First-principles data

Al-doped polar orthorhombic Hf0.25Zr0.75O2 (Pca2₁) with Al on 6.25% of cation sites and charge-compensating vacancies on 1.56% of O sites (stress-free, one quasi-random Zr23Hf7Al2O63 cell) was studied in r²SCAN+rVV10, where its effective coordination number (ECN) of O equals 3.3 and its mean interatomic distance from O to its bonded neighbors equals 2.115 Å. Within r²SCAN+rVV10, Al/F co-substituted polar orthorhombic Hf0.5Zr0.5O2, Al at 6.25% of the cation sublattice and F at 3.12% of the anion sublattice (stress-free, one quasi-random Hf15Zr15Al2O62F2 cell) is found to have an effective coordination number (ECN) of O of 3.3, a mean interatomic distance from O to its bonded neighbors of 2.115 Å, an effective coordination number (ECN) of F of 1.9 and a mean interatomic distance from F to its bonded neighbors of 2.087 Å. Within r²SCAN+rVV10, Pca2₁ Hf0.5Zr0.5O2 with 6.25% Sn on the cation sites (clamped to the polar phase's (111) plane at -2% biaxial strain, in its own lowest orientation, one quasi-random Hf15Zr15Sn2O64 cell) is found to have an effective coordination number (ECN) of O of 3.4 and a mean interatomic distance from O to its bonded neighbors of 2.123 Å. erbium-doped Hf0.5Zr0.5O2, antipolar orthorhombic phase (Pbca), 6.25% of cation sites doped, 1.56% of oxygen sites vacant as compensation (clamped to the polar phase's (111) plane at 0% biaxial strain, in its own lowest orientation, one quasi-random Hf15Zr15Er2O63 cell) was studied in r²SCAN+rVV10, where its effective coordination number (ECN) of O equals 3.4 and its mean interatomic distance from O to its bonded neighbors equals 2.143 Å.